{"formula": "P-4m2 AlInP2(100) [zincblende (110)] on I-42d AgInS2(110)", "xc": "r2SCAN+rVV10", "remark": "not checked against measurements", "valence offset (film less substrate) [eV]": 0.20, "conduction offset (film less substrate) [eV]": 1.21}